Compound  Space group  System  Theory  Remark  Result
Ga5N4  R-3m  -  r2SCAN+D3(BJ)  without LO-TO splitting  ω_max(Γ) 652 cm^-1
Zn4SeS2Te  I-4  biaxial ε_∥ = +2%, (100) plane  HSE  -  calculated band gap 2.5 eV
Ga2AlB3N2P4  Cm  -0.75% biaxial strain in the (001) plane  r²SCAN  without LO-TO splitting  ω_max(Γ) 924 cm^-1
CoNi2AgAl4  P4/mmm  -  SCAN  -  enthalpy of formation -0.5 eV per atom
NiAu  Pm-3m  -  r²SCAN  without LO-TO splitting  ω_max(Γ) 202 cm^-1
Nb2Ti2C3N  Cmmm  -  r²SCAN  -  mean density of states in a window of roughly ±0.2 eV centred on E_F 0.318 states/eV per atom
BeRbCl3  Cmc21  -  r2SCAN+D3(BJ)  without LO-TO splitting  ω_max(Γ) 630 cm^-1
LaAuPdGe2  I-4m2  -  MACE-MPA-0 (machine-learned potential)  -  bulk elastic modulus 90 GPa
B4N2PAs  P3m1  -  GFN1-xTB (tight binding)  -  calculated band gap 0.3 eV
NiIrCoAl  Pmmm  -  GGA-PBEsol  -  mean density of states in a window of roughly ±0.2 eV centred on E_F 1.239 states/eV per atom; average electron speed at the Fermi level 2.500 10⁵ m/s; degree of spin polarisation around E_F -27.20 %; Voigt–Reuss–Hill shear modulus 88.77 GPa; Hill Young's modulus E_H 234.2 GPa; largest single-site spin moment (m_max) 1.101 Bohr magnetons
Pb2SrF6  Immm  -  AM05  -  electron band mass 0.78 m_0
InTi3  P4/mmm  -  MS-PBEl  doubtful: it includes the strain energy of another functional's geometry  enthalpy of formation -0.1 eV per atom